Simulation summary

| Formula | Theory | Remark | Result |
|---|---|---|---|
| NbGe2(0001)/hexagonal La(0001) interface | r2SCAN+rVV10 | - | work of separation 2.70 J/m²; shortest distance across 2.76 Å; contact potential 0.954 eV |
| Ta2C(01-11)/SrHfO3(010) interface | r2SCAN+rVV10 | this method failed a lab check: work of separation | work of separation 2.05 J/m² |
| Fm-3m Co2MnAl(100) on R-3m Sb(01-15) | r2SCAN+rVV10 | - | work of separation 2.20 J/m²; shortest distance across 2.42 Å; contact potential 0.200 eV |
| P42/mnm MgF2(110) on Pm-3m BaSnO3(110), fit 3 | r2SCAN+rVV10 | - | work of separation 1.07 J/m²; shortest distance across 1.96 Å; interface dipole 1.88 eV |
| ErMg(111)/AcCl3(10-10) interface | r2SCAN+rVV10 | this method failed a lab check: work of separation | work of separation 0.595 J/m² |
| 1T'-MoTe2(001)/P(010) interface | r2SCAN+rVV10 | this method failed a lab check: work of separation | work of separation 0.328 J/m² |
| cubic TaN(100)/TaSe3(10-1) interface | r2SCAN+rVV10 | - | work of separation 0.927 J/m²; shortest distance across 2.62 Å; contact potential -2.19 eV |
| Cu2SnTe3(010)/TiN(100) interface | r2SCAN+rVV10 | - | work of separation 0.621 J/m²; shortest distance across 2.00 Å; contact potential 1.85 eV |